First-principles data

hexagonal lanthanum sesquioxide, (Al_La + Al_La) complex, charge 0, atom: O with 5 La at 2.44 to 2.86 Å, 3.6 Å from the defect
functional: r2SCAN meta-GGA
Bader charge of O (ground state): -1.41 e
change in the Bader charge of O (from the perfect crystal): 0.03 e

hydroxylated β-Ga₂O₃(010) surface with 5.8 terminal and 5.8 bridging OH groups per nm², O atom (in C4H10GaO; bonded to C and Ga, and to Ga of the surface; accepting an H bond from O) of the adsorbed product of the step O-GaEt2* + N2O → O-GaEt(OEt)* + N2 (earlier: GaEt3 binds at O-H and loses Et as C2H6), θ = 0.73 nm⁻²
functional: r²SCAN on r²SCAN+rVV10 geometries
remark: the product may have lower forms
Bader charge of O (ground state): -1.22 e
Bader charge of O (with the core hole, counting its charge): -0.74 e
adsorbate's gain of Bader electrons with the core hole (which overstates the charge transfer): 0.24

amorphous SiO₂ bearing 4.1 OH groups per square nanometer, O atom (in a molecule with no bond to the surface; bonded to C; accepting 2 H bonds from O) of intact adsorbed HCHO, θ = 0.69 nm⁻²
functional: r²SCAN on r²SCAN+rVV10 geometries
remark: one small patch, and a learned potential made the glass; the surface is metastable, as it has a lower form; at best metastable, as a reacted form is lower
Bader charge of O (ground state): -1.16 e

bare monoclinic HfO2(001), O atom (bonded to C; 3.0 Å above the adsorbate-free surface's top heavy atom; one of 3 alike) of intact adsorbed Mo(CO)6, coverage 0.95 per nm²
functional: r²SCAN on r²SCAN+rVV10 geometries
remark: the surface is metastable, as it has a lower form; a bond of the surface opens
Bader charge of O (ground state): -1.13 e
Bader charge of O (with the core hole, counting its charge): -0.68 e
adsorbate's gain of Bader electrons with the core hole (which overstates the charge transfer): 0.15
range of the initial-state O 1s shifts over the like atoms (highest less lowest): 0.13 eV